## RbPb₂I₄Br [C2/m]
hybrid DFT (HSE06) results
computed least direct gap: 2.75 eV
computed band gap with spin-orbit coupling: 2.17 eV

## BiCu₂SbS₄ [Pmn2₁], scheme: MBD-FI, parts: layers
HSE06+TS (on r2SCAN+rVV10's structures) results
exfoliation energy in HSE06+TS: 56.5 meV/Å²

## intermetallic W₁₆Mo₁₅Ga [Immm]
DFT (r2SCAN) results
volume: 15.7 Å³ per atom

## Li₃MgCd₂Te₃Br₃ [Pmn2₁]
evGW0 from r2SCAN results
least direct gap by evGW0: 2.79 eV

## Rb₂Zn₃O₄ (rubidium zinc oxide) [C2/c]
hybrid DFT (HSE06) results
computed least direct gap: 3.14 eV
computed band gap with spin-orbit coupling: 3.14 eV

## Sr₃TiO₅ (strontium titanium oxide) [P4/ncc]
DFT (r2SCAN) results
shear modulus: 38 GPa
Young's modulus: 89 GPa

## Ba6Pd5 [R-3], (02-21) surface
DFT (r2SCAN) results
work function: 2.01 eV

## LiYC3Te2 [P21/m]
DFT (r2SCAN) results
net magnetic moment: 0.00 μB per atom

## CsYTe₂ (cesium yttrium telluride) [R3̄m]
hybrid DFT (HSE06) results
computed band gap: 1.95 eV

## La₃NTe₃ [P1̄]
r2SCAN+rVV10 results
volume: 31.2 Å³ per atom

## intermetallic ErCd₂ [P6/mmm]
DFT (r2SCAN) results
formation energy: -0.36 eV per atom

## intermetallic LiTb₄Ni [F4̄3m]
DFT (r2SCAN) results
remark: 4f levels left out
computed band gap: 0.00 eV

## Mo₂Sb₂O₁₁ [P1̄]
DFT (r2SCAN) results
volume: 12.0 Å³ per atom

## Dy₄Be₃Al₃As₉ (dysprosium beryllium aluminum arsenide) [P3̄m1]
DFT (r2SCAN) results
shear modulus: 41 GPa
Young's modulus: 102 GPa

## TlCuMg₁₇Cd₅S₂₄ [P1]
r2SCANh results
volume: 23.1 Å³ per atom

## Sr₈O₇ (strontium oxide) [Fm3̄m], (311) surface plane
DFT (r2SCAN) results
remark: may be polar
surface energy: 0.81 J/m²